DFT results

[HISS] Si vacancy with added H near the interface of nitrided SiO2 on 4H-SiC(11-20), interface 1, 2.2 Å inside the 4H-SiC (remark: one site in one model; shallow levels aren't counted; the passivant doesn't stay bonded at the defect; the defect moves or rebonds away from this site; includes a wider rearrangement of the stack; its rebonding leaves an atom further out short of a bond; its depth differs with its charge; a broken-symmetry spin state): stable charge state q at E_F = E_V (4H-SiC) = 3 e, stable charge state at the CBM of 4H-SiC = -3 e